{"compound": "TiNiGa", "space_group": "P-6m2", "method": "r²SCAN", "imaginary dielectric function ε_2 (interband only) at 0.5 eV": 19, "imaginary dielectric function ε_2 (interband only) at 0.75 eV": 36, "imaginary dielectric function ε_2 (interband only) at 1 eV": 27, "imaginary dielectric function ε_2 (interband only) at 1.25 eV": 21, "imaginary dielectric function ε_2 (interband only) at 1.5 eV": 24, "imaginary dielectric function ε_2 (interband only) at 2 eV": 22}